Simulation summary

gas-phase reaction SiHEt3 → SiEt3 + H
functional: a collision-limit estimate on ωB97M(2)//PBE0-D3(BJ)
remark: not checked against measurements
log10 of an upper bound on the high-pressure rate constant in s⁻¹ (200 °C): -26.8
log10 of an upper bound on the high-pressure rate constant in s⁻¹ (300 °C): -19.2
log10 of an upper bound on the high-pressure rate constant in s⁻¹ (400 °C): -13.8

the gas-phase reaction WO3 → WO2 + O
functional: a collision-limit estimate on r2SCAN-D4//PBE0-D3(BJ)
remark: not checked against measurements
log10 of an upper bound on the high-pressure rate constant in s⁻¹ (200 °C): -49.9
log10 of an upper bound on the high-pressure rate constant in s⁻¹ (300 °C): -38.1
log10 of an upper bound on the high-pressure rate constant in s⁻¹ (400 °C): -29.9

gas-phase reaction BMe2(NiPr2) → BMe2 + NiPr2
functional: a collision-limit estimate on ωB97M-V//PBE0-D3(BJ)
remark: not checked against measurements
log10 of an upper bound on the high-pressure rate constant in s⁻¹ (200 °C): -34.4
log10 of an upper bound on the high-pressure rate constant in s⁻¹ (300 °C): -24.7
log10 of an upper bound on the high-pressure rate constant in s⁻¹ (400 °C): -18.0

gas-phase reaction [Cu(OiPr)]2 → 2 Cu(OiPr)
functional: a collision-limit estimate on PBE0-D3(BJ)
remark: not checked against measurements
log10 of an upper bound on the high-pressure rate constant in s⁻¹ (200 °C): -4.9
log10 of an upper bound on the high-pressure rate constant in s⁻¹ (300 °C): -0.7
log10 of an upper bound on the high-pressure rate constant in s⁻¹ (400 °C): 2.3